Calculated properties

With r²SCAN shifted to the HSE06 gap, we obtain for Y2CuInS4 [Cmcm, orthorhombic] a calculated absorption onset energy minus bandgap of 0.49 eV, an energy at which direct absorption first reaches 10 per micrometre of 3.27 eV, an α at 589 nm (direct transitions only) of 2.5 per μm and a maximum theoretical PV efficiency for a 0.5-micrometer-thick absorber (direct absorption only) of 15.9 %.